Within PBEsol, CrRuFe2 (space group P4/mmm) (remark: doubtful) is found to have an atomic volume of 11 Å^3/atom. PtHfSSe3 (space group Pm) was studied in rVV10, where its atomic volume equals 23 Å^3/atom. Nb2SbO7F (space group Cmmm) (+1.5% biaxial strain in the (001) plane) was studied in r²SCAN, where its atomic volume equals 12 Å^3/atom. Within HSE06, AgCuRb4P2 (space group C2/m) (C2/m order with 33% unlike pairs) is found to have an atomic volume of 31 Å^3/atom.